P_Si at the a-Ti0.50(Si,Ge)0.50/Si0.5Ge0.5 contact (sample 12, plane 3, site 2, neighbours: 2 Ge, 2 Si) by HSE06 + SOC -> dopant segregation energy referenced to the bulk -0.68 eV, electron Schottky barrier shift Δφ_Bn -0.910 eV
Ru (11-21) grain boundary with C at interstitial site 2 by r2SCAN (our DFT code, on a learned potential's structure, transmission mesh ang: 130) -> specific resistance 0.647 fΩ m²
Si-site Sn at the junction of amorphous Ti0.62Si0.38 with Si (sample no. 2, layer 1, site no. 1, local environment: 2 Ti, 5 Si) by r2SCAN (VASP, relaxed, k points: 4, spin orbit: False) -> dopant segregation energy referenced to the bulk 0.05 eV, electron Schottky barrier shift Δφ_Bn -0.046 eV, dopant-induced volume change 17.7 Å^3
a Σ11(113) grain boundary in Mo with O in hole 1 by r²SCAN -> grain boundary excess volume 0.383 angstrom, specific resistance 0.984 fΩ m²
insertion reaction of GaH with the H3Si–OCH3 σ bond by CCSD(T) at the basis limit -> insertion activation energy ΔE‡ 49.60 kJ/mol, energy of reaction -54.90 kJ/mol
(20-21) boundary between two Ru grains by r2SCAN (CP2K, on a learned potential's structure, mesh ang: 27, transmission mesh ang: 130) -> specific resistance 0.487 fΩ m²
insertion reaction of AlCl with the H3Si–OH σ bond by CCSD(T) at the basis limit -> entrance-channel well depth 30.83 kJ/mol, insertion activation energy ΔE‡ 42.94 kJ/mol, energy of reaction -121.95 kJ/mol
a-Ti0.50Ge0.50/Ge (contact sample 1, dopant: P_Ge, plane 2, site 2, NN: 4 Ge) by r2SCAN (VASP, unrelaxed, k points: 4) -> dopant segregation energy referenced to the bulk -0.45 eV, electron Schottky barrier shift Δφ_Bn -0.270 eV
Si migration along the Si³⁺–O–Si³⁺ path at the Si(110)/SiO2 interface (model B, across 27, Si–O–Si bond angle 138°) by HSE06 (CP2K, on relaxed structures, arrangements: 3) -> form. energy w.r.t. the atom in c-Si 3.59 eV
oxygen chemisorbed on a one-atom-thick platinum overlayer on the (111) face of iridium at +2 percent strain by the mean of r2SCAN and BEEF-vdW -> adsorption energy ΔE_O at θ = 1/4 ML -0.79 eV, differential adsorption energy of oxygen on going from 1/4 to 1/2 monolayer -0.34 eV, differential O adsorption energy from 1/2 to 1 ML 0.69 eV, Δφ(θ = 1/4 ML) 0.39 eV, ω_⊥ of adsorbed O at θ = 1/4 ML 446 cm⁻¹, surface–subsurface layer swap energy with adsorbed O -0.038 eV atom⁻¹
a-Co0.50Si0.50/Si (contact sample 3, dopant: Al_Si, plane 3, site 4, NN: 4 Si) by r²SCAN -> dopant-induced volume change 2.73 Å^3, energy change remaining after removal of the dopant -0.022 eV, magnitude of the irreversible volume change left after dopant removal 0.54 Å^3
Ru (20-23) grain boundary with S at interstitial site 2 by r²SCAN -> grain boundary excess volume 0.550 angstrom, specific resistance 0.81 fΩ m²
Si-site As at the junction of amorphous Y0.33Si0.67 with Si (sample no. 3, layer 1, site no. 3, local environment: 1 Y, 4 Si) by r2SCAN (our DFT code, on VASP's structure) -> dopant segregation energy referenced to the bulk -0.77 eV, electron Schottky barrier shift Δφ_Bn -0.078 eV
a-Ti0.50Si0.50/Si (contact sample 1, dopant: B_Si, plane 4, site 1, NN: 4 Si) by r2SCAN (VASP, relaxed, k points: 4) -> dopant segregation energy referenced to the bulk -0.81 eV, electron Schottky barrier shift Δφ_Bn 0.587 eV, dopant-induced volume change -11.7 Å^3
Σ19(116) grain boundary in Mo with O in hole 3 and S for its roomy atom and O for its tight atom by r2SCAN (VASP, on a learned potential's structure, cutoff ev: 450, mesh ang: 32, semicore: True) -> average segregation energy per defect -2.14 eV, E_GB -1.20 J m⁻²
carbon dopant occupying germanium site 3, surrounded by 5 Ti, 1 Ge and 1 Si, in the film of an a-Ti0.50(Si,Ge)0.50-on-Si0.5Ge0.5 contact (sample 13) by HSE06 (VASP, unrelaxed, k points: 2) -> dopant segregation energy referenced to the bulk -0.08 eV, electron Schottky barrier shift Δφ_Bn -0.037 eV
Σ19(331) boundary in iridium with oxygen occupying interstitial position 1 by r2SCAN (our DFT code, on a learned potential's structure, mesh ang: 24) -> average segregation energy per defect -1.75 eV, E_GB -0.22 J m⁻²
a-Ni0.50Si0.50/Si (contact sample 4, dopant: Sb_Si, plane 3, site 3, NN: 4 Si) by r²SCAN -> dopant-induced volume change 8.53 Å^3, energy change remaining after removal of the dopant 0.00079 eV, magnitude of the irreversible volume change left after dopant removal 0.060 Å^3